Simulation summary

ordered BeCd0.25Zn0.75Te2 (P3m1, no. 156) | PBEsol (remark: without LO-TO splitting) | highest-frequency Γ mode without LO–TO splitting: 485 cm⁻¹
ordered ZnSiP0.5Sb1.5 (C2, no. 5) | PBEsol (remark: without LO-TO splitting) | highest-frequency Γ mode without LO–TO splitting: 428 cm⁻¹
ordered Hg0.2Zn0.8Te (I-4m2, no. 119), +2.4% shear strain between [100] and [001] | r2SCAN (remark: without LO-TO splitting) | highest-frequency Γ mode without LO–TO splitting: 194 cm⁻¹
PtNi2Co3 (P4/mmm) | HSE06 (remark: doubtful: it relaxed to a cell whose proportions differ from the given one's by over 8%; without LO-TO splitting) | highest-frequency Γ mode without LO–TO splitting: 310 cm⁻¹
CdLiP (R-3m, no. 166) | PBEsol (remark: without LO-TO splitting) | highest-frequency Γ mode without LO–TO splitting: 351 cm⁻¹
ordered In0.4Ga0.6As0.6Sb0.4 (R3m, no. 160), on the lattice of In2Ga3P3Sb2 | PBEsol (remark: without LO-TO splitting) | highest-frequency Γ mode without LO–TO splitting: 272 cm⁻¹
CdAg2GeSe2Te2 (Fmm2, no. 42) | PBEsol (remark: without LO-TO splitting) | highest-frequency Γ mode without LO–TO splitting: 237 cm⁻¹
In2ZnSe4 (P-42m, no. 111), +1% biaxial strain in the (001) plane | HSE06 (remark: without LO-TO splitting) | highest-frequency Γ mode without LO–TO splitting: 211 cm⁻¹
InSc3Cd2O8 (R-3m, no. 166), -2.4% biaxial strain in the (0001) plane | r²SCAN+D3(BJ) (remark: without LO-TO splitting) | highest-frequency Γ mode without LO–TO splitting: 659 cm⁻¹
Zn2CdSe3 (Imm2, no. 44), at 1 GPa | PBEsol (remark: without LO-TO splitting) | highest-frequency Γ mode without LO–TO splitting: 226 cm⁻¹
AlAuRuMn (F-43m, no. 216) | PBEsol (remark: without LO-TO splitting) | highest-frequency Γ mode without LO–TO splitting: 278 cm⁻¹
Sn2CaTe3 (P-3m1, no. 164) | PET-MAD-S 1.6 (machine-learned potential) (remark: without LO-TO splitting) | highest-frequency Γ mode without LO–TO splitting: 179 cm⁻¹
ordered In0.5Ga0.5SeI (Cm, no. 8), +1.5% biaxial strain in the (010) plane, other dimensions held | LDA (remark: without LO-TO splitting) | highest-frequency Γ mode without LO–TO splitting: 259 cm⁻¹
InAg2Au3 (P-6m2, no. 187), +0.75% shear strain between [11-20] and [0001] | PBEsol (remark: without LO-TO splitting) | highest-frequency Γ mode without LO–TO splitting: 168 cm⁻¹
Ga4C3 (R-3m, no. 166), +1.6% biaxial strain in the (0001) plane, other dimensions held | PBEsol (remark: without LO-TO splitting) | highest-frequency Γ mode without LO–TO splitting: 663 cm⁻¹
ZnPb4S3Se2 (R3m, no. 160), on the lattice of Pb4CdS3Se2 | PBEsol (remark: without LO-TO splitting) | highest-frequency Γ mode without LO–TO splitting: 227 cm⁻¹
GaCa3O (Pm-3m, no. 221), -0.8% biaxial strain in the (001) plane | HSE06 (remark: without LO-TO splitting) | highest-frequency Γ mode without LO–TO splitting: 306 cm⁻¹
PdY (Cmcm, no. 63) | MEAM (force field) (remark: without LO-TO splitting) | highest-frequency Γ mode without LO–TO splitting: 202 cm⁻¹
RhRuFeGe (F-43m, no. 216) | HSE06 (remark: without LO-TO splitting) | highest-frequency Γ mode without LO–TO splitting: 241 cm⁻¹
Sb2OSeS (P1, no. 1) | r²SCAN+D3(BJ) (remark: without LO-TO splitting) | highest-frequency Γ mode without LO–TO splitting: 601 cm⁻¹
NbHfSi2C4 (P3m1, no. 156), -0.75% biaxial strain in the (0001) plane | PBEsol (remark: without LO-TO splitting) | highest-frequency Γ mode without LO–TO splitting: 807 cm⁻¹
NbGaPb2O6 (I4/m, no. 87) | r2SCAN (remark: without LO-TO splitting) | highest-frequency Γ mode without LO–TO splitting: 807 cm⁻¹
ordered Mg0.5Zn0.5In2O4 (F-43m, no. 216), -1.5% uniaxial strain along [111] | r2SCAN (remark: without LO-TO splitting) | highest-frequency Γ mode without LO–TO splitting: 602 cm⁻¹
GaAlIn4N6 (Pm, no. 6) | r2SCAN (remark: without LO-TO splitting) | highest-frequency Γ mode without LO–TO splitting: 683 cm⁻¹
Sn3GeSi2 (Imm2, no. 44) | PBEsol (remark: without LO-TO splitting) | highest-frequency Γ mode without LO–TO splitting: 342 cm⁻¹
Na2TeSOF4 (Cm, no. 8) | PBEsol (remark: without LO-TO splitting) | highest-frequency Γ mode without LO–TO splitting: 839 cm⁻¹
KGaH2 (Cmcm) | PBEsol (remark: without LO-TO splitting) | highest-frequency Γ mode without LO–TO splitting: 1606 cm⁻¹
Mg2CdO3 (P3m1, no. 156) | MACE-MPA-0 (machine-learned potential) (remark: without LO-TO splitting) | highest-frequency Γ mode without LO–TO splitting: 579 cm⁻¹
AlGaCdSSe3 (P1, no. 1), +2% biaxial strain in the (001) plane | SevenNet-0 (machine-learned potential) (remark: without LO-TO splitting) | highest-frequency Γ mode without LO–TO splitting: 379 cm⁻¹
InNiAu (F-43m, no. 216), on the lattice of AuAgIn | r2SCAN (remark: without LO-TO splitting) | highest-frequency Γ mode without LO–TO splitting: 121 cm⁻¹
Pt2Pd2Zn (Immm) | r2SCAN (remark: without LO-TO splitting) | highest-frequency Γ mode without LO–TO splitting: 209 cm⁻¹
B3N2P (I-4m2, no. 119) | GFN1-xTB (tight binding) (remark: without LO-TO splitting) | highest-frequency Γ mode without LO–TO splitting: 989 cm⁻¹